First-principles data

At the r2SCAN+rVV10 level, high-temperature BaSiO$_{3}$(001) covered by orthorhombic CaBr$_{2}$(100) shows a work of separation of 0.300 J/m², a shortest distance across of 2.20 Å and an interface dipole of 2.01 eV. At the r2SCAN+rVV10 with HSE06 band edges level, P21/m PbTi3O7(001) on P63/mmc MoS2(0001) shows a valence offset (film less substrate) of -0.627 eV and a conduction offset (film less substrate) of 1.21 eV. At the r2SCAN+rVV10 level, cubic GaP(110) covered by cubic SrN$_{2}$O$_{6}$(110), coincidence cell 2 shows a work of separation of 0.378 J/m², a shortest distance across of 2.10 Å and an interface dipole of -0.839 eV. According to r2SCAN+rVV10, sulvanite-type Cu$_{3}$VSe$_{4}$(100) covered by face-centered cubic Ag(100) has a shortest distance across of 2.58 Å. According to r2SCAN+rVV10 with HSE06 band edges, cubic NbRuSb(110) on top of cubic SrS(100), coincidence cell 2 has a valence offset (film less substrate) of 2.08 eV and a conduction offset (film less substrate) of -0.341 eV. According to r2SCAN+rVV10, P4/mmm NbIr(100) on Cc Cu2GeSe3(010) (remark: this method failed a lab check: work of separation) has a work of separation of 2.86 J/m². At the r2SCAN+rVV10 with HSE06 band edges level, P-3m1 SrZn2P2(0001) on Fm-3m Cs2TeCl6(111) shows a valence offset (film less substrate) of 2.37 eV and a conduction offset (film less substrate) of 0.628 eV. At the r2SCAN+rVV10 with HSE06 band edges level, a film of cubic HfN(100) on tetragonal K$_{2}$HgO$_{2}$(001) (remark: this method failed a lab check: a barrier's change between two metals on one substrate) shows an electron barrier of 1.70 eV and a hole barrier of 1.58 eV. According to r2SCAN with HSE06 band edges, YSi in contact with AlAs(110) (remark: this method failed a lab check: a barrier's change between two contacts on one III–V crystal; this method failed a lab check: a barrier's change between two nitrides or other such compounds on Si or Ge) has an electron barrier of 0.587 eV and a hole barrier of 1.41 eV. According to r2SCAN+rVV10, cubic Ca$_{3}$SnO(110) covered by α-W(110) has a shortest distance across of 2.80 Å and an interface dipole of 2.82 eV. At the r2SCAN+rVV10 with HSE06 band edges level, Pd(001) on Bi$_{2}$O$_{3}$($\bar{1}$01) shows an electron barrier of 1.84 eV. At the r2SCAN+rVV10 level, Mo(110) on YF3(010) (β-YF3 structure) shows a spacing of 2.24 Å. According to r2SCAN+rVV10 with HSE06 band edges, the PtS$_{2}$/ZrNCl vdW heterojunction (remark: this method failed a lab check: barrier for holes) has a hole barrier from the lower sheet into the upper of -0.510 eV. According to r2SCAN+rVV10, orthorhombic LaFeO$_{3}$(110) covered by face-centered cubic Au(111) has a shortest distance across of 2.58 Å and an interface dipole of 1.38 eV. At the r2SCAN+rVV10 level, Pm-3m LaSn3(111) on Pm-3m LaPb3(111) shows a work of separation of 1.42 J/m², a shortest distance across of 3.35 Å and a contact potential of -0.0206 eV. At the r2SCAN+rVV10 level, Pm-3m SrTiO3(110) on P-3m1 Cs2PtC2(10-10) shows a work of separation of 0.402 J/m², a shortest distance across of 2.89 Å and an interface dipole of 2.03 eV.